Relaxed structures from a DFT study of Ru(acac)2(CO)2 adsorbed on Ru(0001) precovered with 4.4 C2H5 per nm²

They can include metastable forms and reference structures, such as a clean host or a free molecule. Learned potentials proposed many of the starting structures, and made any amorphous part.

A slab (C26H49O6Ru101), relaxed in rev-vdW-DF2 with the first 50 atoms held:
182
Lattice="13.5531 0 0 -6.7765 11.7373 0 0 0 30" pbc="T T F"
Ru 0 1.565 6
Ru 2.711 1.565 6
Ru 5.421 1.565 6
Ru 8.132 1.565 6
Ru 10.842 1.565 6
Ru -1.355 3.912 6
Ru 1.355 3.912 6
Ru 4.066 3.912 6
Ru 6.777 3.912 6
Ru 9.487 3.912 6
Ru -2.711 6.26 6
Ru 0 6.26 6
Ru 2.711 6.26 6
Ru 5.421 6.26 6
Ru 8.132 6.26 6
Ru -4.066 8.607 6
Ru -1.355 8.607 6
Ru 1.355 8.607 6
Ru 4.066 8.607 6
Ru 6.776 8.607 6
Ru -5.421 10.955 6
Ru -2.711 10.955 6
Ru 0 10.955 6
Ru 2.711 10.955 6
Ru 5.421 10.955 6
Ru 1.355 0.782 8.138
Ru 4.066 0.782 8.138
Ru 6.777 0.782 8.138
Ru 9.487 0.782 8.138
Ru 12.198 0.782 8.138
Ru 0 3.13 8.138
Ru 2.711 3.13 8.138
Ru 5.421 3.13 8.138
Ru 8.132 3.13 8.138
Ru 10.843 3.13 8.138
Ru -1.355 5.477 8.138
Ru 1.355 5.477 8.138
Ru 4.066 5.477 8.138
Ru 6.777 5.477 8.138
Ru 9.487 5.477 8.138
Ru -2.711 7.825 8.138
Ru 0 7.825 8.138
Ru 2.711 7.825 8.138
Ru 5.421 7.825 8.138
Ru 8.132 7.825 8.138
Ru -4.066 10.172 8.138
Ru -1.355 10.172 8.138
Ru 1.355 10.172 8.138
Ru 4.066 10.172 8.138
Ru 6.777 10.172 8.138
Ru 5.418 1.54 10.244
Ru 2.735 10.942 10.247
Ru 5.41 10.955 10.241
Ru -0.009 1.552 10.279
Ru 2.719 1.573 10.274
Ru 8.136 1.586 10.289
Ru 10.849 1.564 10.273
Ru -1.363 3.921 10.274
Ru 1.367 3.905 10.281
Ru 4.066 3.917 10.258
Ru 6.812 3.928 10.265
Ru 9.489 3.92 10.28
Ru -2.71 6.267 10.261
Ru -0.016 6.261 10.273
Ru 2.715 6.265 10.28
Ru 5.423 6.27 10.272
Ru 8.14 6.254 10.287
Ru -4.046 8.592 10.263
Ru -1.364 8.603 10.273
Ru 1.371 8.6 10.273
Ru 4.069 8.616 10.264
Ru 6.768 8.62 10.274
Ru -2.69 10.942 10.274
Ru -0.006 10.939 10.29
Ru -5.44 10.964 10.27
Ru 1.359 0.78 12.336
Ru 6.745 0.77 12.319
Ru 9.509 0.768 12.324
Ru -0.025 3.133 12.31
Ru 5.463 3.071 12.258
Ru 10.802 3.121 12.335
Ru 1.348 5.483 12.311
Ru 4.1 5.454 12.329
Ru 9.523 5.465 12.34
Ru -0.006 7.843 12.323
Ru 8.105 7.847 12.313
Ru 5.395 7.868 12.323
Ru -4.083 10.161 12.296
Ru 1.395 10.155 12.309
Ru 4.102 0.772 12.371
Ru 12.219 0.809 12.387
Ru 8.099 3.138 12.439
Ru 2.759 3.172 12.412
Ru -1.292 5.426 12.379
Ru 6.785 5.503 12.414
Ru -2.721 7.783 12.399
Ru 2.691 7.776 12.392
Ru 6.822 10.143 12.367
Ru -1.347 10.207 12.424
Ru 4.051 10.187 12.399
C 2.968 1.752 13.865
H 9.404 0.242 14.15
C -0.176 4.714 14.116
C 7.977 9.562 14.083
H 1.814 10.372 14.117
C 2.883 10.842 14.065
O 5.902 2.629 14.242
H 0.048 3.587 14.201
H 8.12 8.426 14.191
H -4.49 9.955 14.169
O 2.009 1.044 14.345
H 0.866 5.137 14.281
C 7.119 3.326 14.428
O 4.472 5.068 14.352
C 12.425 1.177 14.503
H 11.032 2.898 14.549
C 6.943 4.782 14.529
C 5.754 5.561 14.495
C 2.361 7.376 14.495
C -2.863 7.634 14.546
H 0.162 7.624 14.455
H 9.811 5.609 14.641
H 5.244 7.695 14.615
C -1.404 10.479 14.589
H -0.136 1.593 14.721
H 2.506 6.306 14.702
H -2.443 10.76 14.831
H 12.442 0.156 14.903
H -1.821 7.483 14.852
H -3.151 8.629 14.912
H -1.261 9.433 14.889
H 7.775 5.283 15.02
H 3.216 7.869 14.975
H 6.19 0.693 15.128
Ru 4.001 3.141 15.109
C 1.058 7.869 15.093
C 11.34 2.008 15.16
C -3.749 6.583 15.19
C 5.746 6.893 15.204
H 8.76 6.917 15.237
H 0.593 11.109 15.23
H 10.419 1.445 15.337
H 8.232 1.688 15.319
H -1.989 4.725 15.336
H 1.031 8.953 15.251
C -0.94 5.014 15.417
H 6.759 7.231 15.443
C 7.393 9.995 15.437
C -0.461 11.371 15.377
C 7.965 2.729 15.537
H 6.331 9.728 15.519
C 3.393 10.533 15.484
H 3.609 9.464 15.601
H -6.055 11.082 15.552
H 8.891 3.308 15.661
H -0.899 6.081 15.656
H 4.312 11.086 15.7
C 2.482 3.638 15.983
H 11.669 2.427 16.131
H 5.168 6.783 16.139
H 0.833 7.383 16.062
O 3.906 1.37 16.188
H -3.435 6.344 16.224
H -0.497 4.47 16.263
H 7.936 9.514 16.273
H 2.646 10.811 16.25
H 7.406 2.746 16.49
H -0.652 11.273 16.464
O 1.629 3.92 16.727
O 5.118 3.953 16.688
H -2.831 10.85 17.269
C 4.17 1.243 17.432
C 5.23 3.46 17.865
C -3.018 11.646 18.003
H -4.104 11.667 18.192
C 4.765 2.202 18.27
H 6.989 4.512 18.482
C 5.961 4.346 18.841
H 5.47 5.329 18.882
H -2.502 11.42 18.945
H 4.924 1.922 19.31
H 5.998 3.913 19.848

A slab (C26H49O6Ru101), relaxed in rev-vdW-DF2 with the first 50 atoms held:
182
Lattice="13.5531 0 0 -6.7765 11.7373 0 0 0 30" pbc="T T F"
Ru 0 1.565 6
Ru 2.711 1.565 6
Ru 5.421 1.565 6
Ru 8.132 1.565 6
Ru 10.842 1.565 6
Ru -1.355 3.912 6
Ru 1.355 3.912 6
Ru 4.066 3.912 6
Ru 6.777 3.912 6
Ru 9.487 3.912 6
Ru -2.711 6.26 6
Ru 0 6.26 6
Ru 2.711 6.26 6
Ru 5.421 6.26 6
Ru 8.132 6.26 6
Ru -4.066 8.607 6
Ru -1.355 8.607 6
Ru 1.355 8.607 6
Ru 4.066 8.607 6
Ru 6.776 8.607 6
Ru -5.421 10.955 6
Ru -2.711 10.955 6
Ru 0 10.955 6
Ru 2.711 10.955 6
Ru 5.421 10.955 6
Ru 1.355 0.782 8.138
Ru 4.066 0.782 8.138
Ru 6.777 0.782 8.138
Ru 9.487 0.782 8.138
Ru 12.198 0.782 8.138
Ru 0 3.13 8.138
Ru 2.711 3.13 8.138
Ru 5.421 3.13 8.138
Ru 8.132 3.13 8.138
Ru 10.843 3.13 8.138
Ru -1.355 5.477 8.138
Ru 1.355 5.477 8.138
Ru 4.066 5.477 8.138
Ru 6.777 5.477 8.138
Ru 9.487 5.477 8.138
Ru -2.711 7.825 8.138
Ru 0 7.825 8.138
Ru 2.711 7.825 8.138
Ru 5.421 7.825 8.138
Ru 8.132 7.825 8.138
Ru -4.066 10.172 8.138
Ru -1.355 10.172 8.138
Ru 1.355 10.172 8.138
Ru 4.066 10.172 8.138
Ru 6.777 10.172 8.138
Ru 1.351 3.935 10.246
Ru 5.429 6.271 10.238
Ru 8.145 6.25 10.25
Ru -1.355 8.617 10.249
Ru -0.009 1.562 10.265
Ru 2.702 1.559 10.27
Ru 5.437 1.575 10.273
Ru 8.123 1.563 10.291
Ru 10.852 1.555 10.275
Ru -1.353 3.909 10.255
Ru 4.098 3.888 10.283
Ru 6.778 3.889 10.273
Ru 9.502 3.91 10.27
Ru 0.002 6.25 10.263
Ru -2.711 6.259 10.266
Ru 2.682 6.278 10.255
Ru -4.074 8.607 10.307
Ru 1.349 8.619 10.256
Ru 4.057 8.614 10.265
Ru 6.796 8.602 10.287
Ru -2.7 10.94 10.279
Ru -0.012 10.938 10.267
Ru -5.429 10.96 10.283
Ru 2.696 10.951 10.268
Ru 5.438 10.972 10.305
Ru 6.806 0.734 12.344
Ru 4.03 0.819 12.318
Ru 9.505 0.804 12.31
Ru 10.891 3.126 12.32
Ru 0.011 3.167 12.325
Ru 2.71 3.159 12.296
Ru 4.039 5.492 12.277
Ru 6.722 5.484 12.283
Ru 9.476 5.462 12.327
Ru -2.668 7.828 12.337
Ru 0.025 7.806 12.325
Ru 5.387 7.824 12.3
Ru -4.042 10.179 12.333
Ru 4.028 10.209 12.338
Ru 1.416 0.755 12.367
Ru 12.256 0.804 12.427
Ru 8.187 3.11 12.43
Ru 5.483 3.177 12.447
Ru 1.355 5.423 12.388
Ru -1.367 5.558 12.361
Ru 2.766 7.767 12.361
Ru -1.316 10.224 12.388
Ru 1.434 10.173 12.379
Ru 6.771 10.163 12.361
Ru 8.166 7.779 12.505
H 2.296 3.301 14.139
C 1.413 4.057 14.064
H 4.035 5.951 14.147
C -1.387 6.898 14.064
C 3.898 7.098 14.079
C 7.334 8.369 14.125
C 2.513 0.649 14.237
H 3.578 1.08 14.234
H 0.499 3.356 14.183
H 4.994 7.429 14.182
H -0.412 7.509 14.218
H -2.188 7.743 14.178
O 6.349 5.353 14.326
H 3.658 10.098 14.252
C 2.515 10.281 14.251
H 6.585 0.109 14.361
O 9.081 5.272 14.358
C -1.005 11.05 14.355
C 8.838 3.913 14.493
C 6.242 3.952 14.454
O 6.799 9.42 14.505
H -3.944 10.189 14.496
C 12.247 0.629 14.601
H 9.064 0.699 14.644
C 7.555 3.296 14.551
H 10.952 3.407 14.594
H 11.162 0.678 14.736
H 2.169 9.359 14.73
H -1.895 11.605 14.664
H 2.016 1.461 14.791
H 5.773 11.337 14.832
H 7.546 2.315 15.036
C -4.285 11.105 15.054
C 10.011 3.27 15.177
C 2.272 11.466 15.181
H 4.24 3.907 15.292
Ru 7.79 6.658 15.254
H 0.168 9.406 15.261
H 9.868 2.204 15.365
C 1.528 4.736 15.441
H -1.023 5.164 15.369
C -1.585 6.104 15.367
H -5.299 10.881 15.407
H -0.912 2.627 15.451
C 5.247 3.54 15.526
H 0.941 5.657 15.504
H -2.646 5.852 15.462
H 2.256 7.415 15.519
C 3.353 7.449 15.477
C -0.71 10.033 15.464
C -0.669 1.567 15.619
H 5.199 2.442 15.606
H 2.573 5 15.635
H -1.576 9.368 15.59
H 0.425 1.478 15.653
H 1.285 11.395 15.652
H 3.689 8.452 15.764
H -3.608 11.147 15.927
C 9.077 7.685 16.046
H 3.023 11.522 15.99
H 10.174 3.784 16.141
H -1.286 6.697 16.25
H 3.752 6.75 16.231
H 1.199 4.061 16.252
O 6.345 7.61 16.399
H -0.556 10.535 16.439
H 5.553 3.953 16.507
H 12.52 1.317 16.635
O -3.684 8.321 16.618
O 7.913 5.208 16.757
C 6.173 7.429 17.655
H 5.295 9.382 17.774
C 7.503 5.342 17.961
H 4.201 8.06 18.244
C 5.24 8.422 18.305
C 6.732 6.409 18.442
H 7.508 3.265 18.477
H 8.992 4.129 18.908
C 7.895 4.214 18.881
H 5.486 8.563 19.365
H 6.479 6.406 19.502
H 7.515 4.355 19.899

A slab (C26H49O6Ru101), relaxed in rev-vdW-DF2 with the first 50 atoms held:
182
Lattice="13.5531 0 0 -6.7765 11.7373 0 0 0 30" pbc="T T F"
Ru 0 1.565 6
Ru 2.711 1.565 6
Ru 5.421 1.565 6
Ru 8.132 1.565 6
Ru 10.842 1.565 6
Ru -1.355 3.912 6
Ru 1.355 3.912 6
Ru 4.066 3.912 6
Ru 6.777 3.912 6
Ru 9.487 3.912 6
Ru -2.711 6.26 6
Ru 0 6.26 6
Ru 2.711 6.26 6
Ru 5.421 6.26 6
Ru 8.132 6.26 6
Ru -4.066 8.607 6
Ru -1.355 8.607 6
Ru 1.355 8.607 6
Ru 4.066 8.607 6
Ru 6.776 8.607 6
Ru -5.421 10.955 6
Ru -2.711 10.955 6
Ru 0 10.955 6
Ru 2.711 10.955 6
Ru 5.421 10.955 6
Ru 1.355 0.782 8.138
Ru 4.066 0.782 8.138
Ru 6.777 0.782 8.138
Ru 9.487 0.782 8.138
Ru 12.198 0.782 8.138
Ru 0 3.13 8.138
Ru 2.711 3.13 8.138
Ru 5.421 3.13 8.138
Ru 8.132 3.13 8.138
Ru 10.843 3.13 8.138
Ru -1.355 5.477 8.138
Ru 1.355 5.477 8.138
Ru 4.066 5.477 8.138
Ru 6.777 5.477 8.138
Ru 9.487 5.477 8.138
Ru -2.711 7.825 8.138
Ru 0 7.825 8.138
Ru 2.711 7.825 8.138
Ru 5.421 7.825 8.138
Ru 8.132 7.825 8.138
Ru -4.066 10.172 8.138
Ru -1.355 10.172 8.138
Ru 1.355 10.172 8.138
Ru 4.066 10.172 8.138
Ru 6.777 10.172 8.138
Ru 1.352 3.933 10.249
Ru 5.422 6.269 10.239
Ru 8.142 6.252 10.249
Ru 0.015 1.565 10.26
Ru 2.705 1.555 10.293
Ru 5.427 1.577 10.265
Ru 8.124 1.563 10.291
Ru 10.857 1.565 10.274
Ru -1.352 3.904 10.258
Ru 4.09 3.891 10.293
Ru 6.775 3.89 10.271
Ru 9.499 3.909 10.266
Ru -0.003 6.248 10.267
Ru -2.716 6.254 10.266
Ru 2.676 6.278 10.262
Ru -4.08 8.611 10.297
Ru -1.353 8.622 10.258
Ru 1.346 8.627 10.266
Ru 4.044 8.613 10.265
Ru 6.791 8.603 10.28
Ru -2.712 10.945 10.279
Ru 2.686 10.946 10.267
Ru -5.427 10.963 10.291
Ru 0.001 10.952 10.264
Ru 5.449 10.97 10.279
Ru 4.079 0.798 12.325
Ru 6.786 0.783 12.321
Ru 9.514 0.787 12.32
Ru -0.007 3.149 12.335
Ru 2.701 3.136 12.322
Ru 10.883 3.147 12.319
Ru 4.025 5.495 12.285
Ru 6.722 5.49 12.278
Ru 9.462 5.454 12.33
Ru -2.686 7.81 12.32
Ru 0.023 7.791 12.319
Ru 5.375 7.823 12.293
Ru -4.058 10.195 12.332
Ru 4.071 10.198 12.299
Ru 1.358 0.765 12.424
Ru 12.152 0.758 12.372
Ru 8.163 3.11 12.429
Ru 5.469 3.189 12.449
Ru 1.342 5.419 12.385
Ru -1.383 5.547 12.366
Ru 2.758 7.787 12.373
Ru -1.383 10.196 12.363
Ru 1.334 10.179 12.421
Ru 6.77 10.159 12.364
Ru 8.164 7.786 12.509
C 11.058 0.048 14.08
C 1.37 4.095 14.075
C -1.418 6.862 14.097
C 3.89 7.128 14.087
C 7.293 8.355 14.116
H 9.983 0.446 14.193
H 2.236 3.327 14.163
H 0.438 3.414 14.209
H 3.983 5.98 14.164
H 4.996 7.417 14.175
H -2.223 7.684 14.208
H 4.121 10.641 14.176
O 6.331 5.39 14.312
H -0.455 7.468 14.265
H 4.112 0.656 14.432
O 9.057 5.226 14.355
C 7.464 3.297 14.542
C 8.773 3.869 14.478
C 6.176 3.996 14.459
O 6.684 9.375 14.472
C -1.796 10.36 14.46
C 1.508 0.858 14.611
H 2.509 9.638 14.647
C 1.482 10.008 14.576
H 5.873 0.6 14.741
H 10.864 3.236 14.652
H -2.725 9.842 14.737
H 2.319 1.578 14.788
C 4.93 0.061 14.926
H 0.58 1.351 14.935
H 0.851 9.15 14.859
H -0.983 9.804 14.947
H -4.472 10.557 14.895
H 7.426 2.32 15.033
H 8.199 0.406 15.164
C 9.894 3.163 15.196
Ru 7.794 6.655 15.249
H 4.181 4.038 15.302
H -1.074 5.068 15.333
C 11.73 0.368 15.424
H 9.66 2.107 15.358
C 1.493 4.81 15.433
H -2.694 5.759 15.441
C -1.631 6.012 15.363
H 12.02 1.425 15.495
C 5.177 3.653 15.549
H 0.892 5.724 15.481
H 2.273 7.514 15.538
C 3.367 7.53 15.476
C -5 11.351 15.451
H 5.853 11.492 15.534
H 2.536 5.097 15.604
C 1.297 11.138 15.596
H 5.095 2.566 15.684
H 3.715 8.543 15.72
H -5.917 10.879 15.819
H 4.692 0.163 16.007
C 9.097 7.68 16.027
H 0.307 11.112 16.067
H 10.047 3.654 16.174
H 3.776 6.854 16.246
H 11.055 0.139 16.27
H 1.189 4.149 16.265
H -1.336 6.567 16.271
H -4.374 11.587 16.33
O 6.373 7.617 16.417
H 2.036 11.046 16.414
H 5.498 4.104 16.507
O -3.657 8.318 16.584
O 7.921 5.203 16.743
C 6.202 7.423 17.671
H 5.332 9.379 17.81
C 7.511 5.321 17.948
H 4.236 8.057 18.273
C 5.276 8.415 18.333
H 7.489 3.237 18.428
C 6.751 6.387 18.445
C 7.889 4.173 18.849
H 8.985 4.072 18.875
H 5.529 8.546 19.393
H 6.496 6.372 19.504
H 7.511 4.301 19.869

A slab (C26H49O6Ru101), relaxed in rev-vdW-DF2 with the first 50 atoms held:
182
Lattice="13.5531 0 0 -6.7765 11.7373 0 0 0 30" pbc="T T F"
Ru 0 1.565 6
Ru 2.711 1.565 6
Ru 5.421 1.565 6
Ru 8.132 1.565 6
Ru 10.842 1.565 6
Ru -1.355 3.912 6
Ru 1.355 3.912 6
Ru 4.066 3.912 6
Ru 6.777 3.912 6
Ru 9.487 3.912 6
Ru -2.711 6.26 6
Ru 0 6.26 6
Ru 2.711 6.26 6
Ru 5.421 6.26 6
Ru 8.132 6.26 6
Ru -4.066 8.607 6
Ru -1.355 8.607 6
Ru 1.355 8.607 6
Ru 4.066 8.607 6
Ru 6.776 8.607 6
Ru -5.421 10.955 6
Ru -2.711 10.955 6
Ru 0 10.955 6
Ru 2.711 10.955 6
Ru 5.421 10.955 6
Ru 1.355 0.782 8.138
Ru 4.066 0.782 8.138
Ru 6.777 0.782 8.138
Ru 9.487 0.782 8.138
Ru 12.198 0.782 8.138
Ru 0 3.13 8.138
Ru 2.711 3.13 8.138
Ru 5.421 3.13 8.138
Ru 8.132 3.13 8.138
Ru 10.843 3.13 8.138
Ru -1.355 5.477 8.138
Ru 1.355 5.477 8.138
Ru 4.066 5.477 8.138
Ru 6.777 5.477 8.138
Ru 9.487 5.477 8.138
Ru -2.711 7.825 8.138
Ru 0 7.825 8.138
Ru 2.711 7.825 8.138
Ru 5.421 7.825 8.138
Ru 8.132 7.825 8.138
Ru -4.066 10.172 8.138
Ru -1.355 10.172 8.138
Ru 1.355 10.172 8.138
Ru 4.066 10.172 8.138
Ru 6.777 10.172 8.138
Ru 1.352 3.933 10.249
Ru 5.421 6.269 10.24
Ru 8.141 6.25 10.249
Ru 0.017 1.561 10.268
Ru 2.7 1.553 10.294
Ru 5.429 1.576 10.263
Ru 8.119 1.563 10.281
Ru 10.857 1.564 10.272
Ru -1.352 3.9 10.257
Ru 4.089 3.893 10.295
Ru 6.775 3.892 10.27
Ru 9.498 3.905 10.264
Ru -2.716 6.25 10.262
Ru -0.005 6.247 10.262
Ru 2.678 6.278 10.262
Ru -4.085 8.608 10.303
Ru -1.353 8.621 10.254
Ru 1.349 8.629 10.265
Ru 4.043 8.614 10.266
Ru 6.79 8.605 10.281
Ru -2.71 10.947 10.272
Ru 2.693 10.943 10.256
Ru -5.43 10.963 10.304
Ru 0.012 10.95 10.265
Ru 5.444 10.965 10.284
Ru 4.09 0.821 12.319
Ru 6.782 0.781 12.318
Ru 9.499 0.781 12.316
Ru -0.008 3.149 12.335
Ru 2.695 3.14 12.322
Ru 10.882 3.141 12.316
Ru 9.461 5.446 12.331
Ru 4.027 5.498 12.288
Ru 6.719 5.49 12.279
Ru -2.687 7.793 12.307
Ru 0.022 7.784 12.309
Ru 5.372 7.826 12.296
Ru -1.414 10.204 12.348
Ru 4.048 10.195 12.318
Ru 12.142 0.747 12.375
Ru 8.16 3.106 12.424
Ru 1.34 5.427 12.378
Ru -1.383 5.537 12.362
Ru 2.755 7.792 12.373
Ru -4.021 10.209 12.36
Ru 1.301 10.166 12.426
Ru 6.768 10.159 12.369
Ru 1.344 0.758 12.452
Ru 5.468 3.185 12.451
Ru 8.163 7.773 12.496
C 10.977 0.039 14.055
C 1.39 4.137 14.08
C -1.42 6.824 14.106
C 3.89 7.178 14.093
C 7.306 8.346 14.108
H 9.906 0.472 14.168
H 2.241 3.35 14.158
H 0.444 3.485 14.215
H 3.988 6.042 14.212
H 4.992 7.481 14.184
H -2.251 7.618 14.206
C -2.469 10.403 14.237
H 3.98 10.634 14.176
O 6.314 5.383 14.313
H -0.475 7.447 14.278
H -3.607 10.262 14.303
H 4.203 0.885 14.446
O 9.047 5.211 14.356
C 7.447 3.287 14.534
C 8.757 3.855 14.479
C 6.16 3.987 14.456
O 6.727 9.382 14.47
C 0.914 9.932 14.56
C 1.395 0.932 14.677
H 10.841 3.211 14.675
H -0.168 9.787 14.662
H 0.483 1.529 14.822
H 2.243 1.615 14.836
H 1.366 8.965 14.806
H -2.131 9.548 14.842
C -2.127 11.717 14.935
H 5.736 0.143 14.961
H 7.405 2.305 15.016
C 9.866 3.145 15.21
Ru 7.788 6.648 15.242
H 7.912 0.264 15.294
H 4.161 3.983 15.304
H -1.06 5.029 15.337
C 11.656 0.366 15.392
H 12.008 1.405 15.43
H 9.622 2.09 15.368
C 1.54 4.839 15.441
H -2.688 5.704 15.445
C -1.628 5.967 15.37
C 3.332 7.663 15.437
H 0.898 5.722 15.523
H 2.254 7.48 15.528
H 5.74 11.445 15.527
C 5.17 3.636 15.553
H 2.575 5.171 15.579
H 3.514 8.741 15.55
C 1.361 10.964 15.595
H 5.128 2.55 15.71
H -6.099 10.85 15.713
H 2.44 10.909 15.792
H -4.373 11.072 15.823
C -5.323 11.614 15.779
H 4.271 0.025 15.975
C 9.098 7.671 16.006
H 10.971 0.209 16.246
H 10.009 3.634 16.19
H 1.295 4.154 16.274
H -1.338 6.522 16.28
H 3.838 7.144 16.267
O 6.377 7.63 16.407
H 5.48 4.115 16.501
O -3.651 8.316 16.551
H 0.852 10.787 16.561
H 1.341 0.382 16.759
O 7.894 5.206 16.751
C 6.252 7.485 17.674
H 5.563 9.503 17.867
C 7.524 5.364 17.965
H 4.313 8.281 18.163
C 5.374 8.524 18.329
H 7.523 3.284 18.466
C 6.811 6.465 18.46
H 8.998 4.147 18.93
C 7.901 4.229 18.884
H 5.551 8.576 19.41
H 6.595 6.484 19.527
H 7.506 4.365 19.897

A slab (C26H49O6Ru101), relaxed in rev-vdW-DF2 with the first 50 atoms held:
182
Lattice="13.5531 0 0 -6.7765 11.7373 0 0 0 30" pbc="T T F"
Ru 0 1.565 6
Ru 2.711 1.565 6
Ru 5.421 1.565 6
Ru 8.132 1.565 6
Ru 10.842 1.565 6
Ru -1.355 3.912 6
Ru 1.355 3.912 6
Ru 4.066 3.912 6
Ru 6.777 3.912 6
Ru 9.487 3.912 6
Ru -2.711 6.26 6
Ru 0 6.26 6
Ru 2.711 6.26 6
Ru 5.421 6.26 6
Ru 8.132 6.26 6
Ru -4.066 8.607 6
Ru -1.355 8.607 6
Ru 1.355 8.607 6
Ru 4.066 8.607 6
Ru 6.776 8.607 6
Ru -5.421 10.955 6
Ru -2.711 10.955 6
Ru 0 10.955 6
Ru 2.711 10.955 6
Ru 5.421 10.955 6
Ru 1.355 0.782 8.138
Ru 4.066 0.782 8.138
Ru 6.777 0.782 8.138
Ru 9.487 0.782 8.138
Ru 12.198 0.782 8.138
Ru 0 3.13 8.138
Ru 2.711 3.13 8.138
Ru 5.421 3.13 8.138
Ru 8.132 3.13 8.138
Ru 10.843 3.13 8.138
Ru -1.355 5.477 8.138
Ru 1.355 5.477 8.138
Ru 4.066 5.477 8.138
Ru 6.777 5.477 8.138
Ru 9.487 5.477 8.138
Ru -2.711 7.825 8.138
Ru 0 7.825 8.138
Ru 2.711 7.825 8.138
Ru 5.421 7.825 8.138
Ru 8.132 7.825 8.138
Ru -4.066 10.172 8.138
Ru -1.355 10.172 8.138
Ru 1.355 10.172 8.138
Ru 4.066 10.172 8.138
Ru 6.777 10.172 8.138
Ru 4.064 3.91 10.249
Ru 8.133 6.258 10.24
Ru 5.421 10.966 10.248
Ru -0.009 1.556 10.272
Ru 2.718 1.58 10.281
Ru 5.417 1.573 10.276
Ru 8.127 1.571 10.273
Ru 10.848 1.552 10.277
Ru -1.359 3.919 10.29
Ru 1.363 3.925 10.287
Ru 6.782 3.911 10.266
Ru 9.47 3.909 10.268
Ru -2.717 6.255 10.277
Ru -0.01 6.256 10.268
Ru 2.7 6.255 10.293
Ru 5.425 6.266 10.268
Ru -4.075 8.604 10.278
Ru -1.356 8.605 10.252
Ru 1.348 8.601 10.271
Ru 4.064 8.619 10.265
Ru 6.773 8.605 10.266
Ru -2.717 10.946 10.289
Ru -0.011 10.945 10.286
Ru -5.417 10.956 10.277
Ru 2.72 10.957 10.273
Ru 12.161 0.736 12.331
Ru 1.355 0.787 12.345
Ru 4.08 0.768 12.347
Ru 6.79 0.781 12.338
Ru 9.51 0.766 12.319
Ru 0.001 3.117 12.329
Ru 10.817 3.123 12.347
Ru 5.441 3.161 12.348
Ru 1.342 5.514 12.347
Ru 4.07 5.465 12.339
Ru 9.463 5.491 12.319
Ru -2.671 7.836 12.323
Ru -0.033 7.846 12.314
Ru 2.737 7.847 12.343
Ru 5.459 7.838 12.315
Ru 1.35 10.165 12.332
Ru 6.718 10.183 12.302
Ru 2.635 3.1 12.379
Ru 8.2 3.133 12.397
Ru -1.335 5.489 12.405
Ru 6.711 5.468 12.365
Ru 8.137 7.861 12.393
Ru -4.104 10.115 12.373
Ru 4.032 10.137 12.418
Ru -1.36 10.238 12.398
C 1.524 2.414 14.111
C 5.517 4.797 14.071
C -1.377 11.594 14.095
H 6.329 0.535 14.243
H 4.539 0.637 14.211
H 1.362 1.274 14.243
H 10.499 3.306 14.239
C 9.357 3.509 14.206
H 4.419 5.155 14.221
C 3.284 9.202 14.24
H 0.461 2.813 14.278
H 5.401 3.654 14.252
H 2.983 8.082 14.259
C -4.872 8.82 14.273
H -4.444 9.9 14.284
H 1.237 10.084 14.416
H 9.315 4.589 14.502
C -1.104 5.4 14.556
H 1.094 5.653 14.597
H -2.93 7.892 14.732
H 7.712 8.992 14.774
H 4.218 9.152 14.829
H -1.142 4.344 14.872
H 0.174 7.146 14.909
H 6.319 11.266 14.937
H -1.996 5.892 14.978
C 2.195 9.955 14.997
C 0.164 6.053 15.082
H 9.039 1.587 15.18
C -3.952 7.983 15.161
H 7.29 5.036 15.337
C 6.232 5.33 15.327
H 6.196 6.429 15.349
H 9.206 6.964 15.279
H 2.532 10.962 15.28
H 3.307 2.359 15.375
C 8.826 2.651 15.368
C 2.309 2.821 15.376
H 2.442 3.911 15.424
C -1.477 10.796 15.41
H 7.736 2.752 15.483
H -0.709 10.012 15.467
H -2.456 10.305 15.478
H 1.871 9.411 15.906
C 6.523 11.484 16.008
H -0.359 0.83 16.147
H 0.322 5.883 16.166
H -3.836 8.426 16.171
H -5.996 11.17 16.213
H 1.783 2.501 16.294
H 9.299 2.937 16.328
H 5.764 4.954 16.253
H -1.363 11.458 16.29
O 3.26 6.609 16.416
C 5.566 10.71 16.864
O 5.849 9.466 17.014
H 11.113 0.686 17.128
C 3.893 7.257 17.139
H 8.571 5.842 17.314
C 4.442 11.37 17.388
H 1.34 11.27 17.97
O 6.52 7.017 18.125
C 3.419 10.811 18.167
H 9.139 0.97 18.25
C 8.707 6.205 18.34
Ru 4.88 8.241 18.378
H 9.725 6.591 18.468
C 2.218 11.654 18.515
O 3.36 9.614 18.625
C 7.661 7.245 18.661
H 8.574 5.346 19.017
C 7.999 8.309 19.516
H 2 11.565 19.588
C 4.179 7.151 19.72
O 5.897 9.436 19.729
H -4.521 8.344 19.856
C 7.144 9.313 19.996
H -6.015 11.362 20.456
O 3.749 6.481 20.557
C -5.864 10.374 20.916
H -4.799 10.234 21.133
H 7.12 10.369 21.858
